rev-vdW-DF2 predicts that the band of the O-H stretch of weakly hydrogen-bonded OH bonded to two Zn (one mode per cell) at the reacting site after the step O-H* + HfCl4 → O-HfCl3* + HCl on amorphous InGaZnO4 surface model (OH coverage = 6.9 nm⁻²) (in-plane cell area of 1.2 nm²) (remark: not checked against measurements; one small patch, and a learned potential made the glass; the product may have lower forms) has a surface-normal component of the infrared intensity per cell of 61 km/mol.
r2SCAN gives the (41-53) twin interface in TaN (WC type) (remark: not checked against measurements; a lower structure may exist) a separation energy per unit area with respect to the crystal's relaxed free surfaces of 3.58 J/m2.